We ran RPBE//rev-vdW-DF2 on the reaction N2H4* → 2 NH2* on Ru(0001) precovered with 1.3 PhEt per nm² (1.59 nm² cell, PhEt: ethylbenzene) (remark: the clean surface's cell may differ in width) and found that its transition-state energy relative to that on the clean surface, both referenced to the gas phase is 0.44 eV.

When zinc blende Al<sub>0.83</sub>Sc<sub>0.17</sub>N doped with 8.33% Lu on the cation sites (zero stress, one Al<sub>36</sub>Sc<sub>8</sub>Lu<sub>4</sub>N<sub>48</sub> special quasirandom structure (SQS)) is calculated with r2SCAN+rVV10 (remark: the same calculation in HSE06 missed its lab check), the theoretical band-gap energy (counting any defect levels) is 3.37 eV.

When the reaction CuCl* + Al* → AlCl* + Cu* on Cu(111) is calculated with harmonic transition-state theory on rev-vdW-DF2 (remark: this method missed its lab check on barriers; the saddle is only one stage's, and another may be higher; DFT didn't follow the whole path), the log₁₀(k_−1/s⁻¹), reverse step, per site with θ = 1 for each reacting adsorbate, T = 300 °C is 5.8.

We ran scalar-relativistic r2SCAN on the rubidium–ruthenium neutral-atom pair in isolation (lowest state found, V(r)/(Z_1Z_2e²/4πε_0r)) (remark: not checked against measurements) and found that its screening function at r = 0.7 Å is 0.0238, its screening function at r = 0.8 Å is 0.0169, its screening function at r = 0.9 Å is 0.0118, its screening function at r = 1 Å is 0.00813, its screening function at r = 1.1 Å is 0.00562 and its screening function at r = 1.2 Å is 0.00389.